compound; system; theory; largest F-Ir-H angle [degrees]
gaseous IrHF3⁻; triplet, anion of: trifluorohydridoiridium; ωB97X-D3(BJ); 180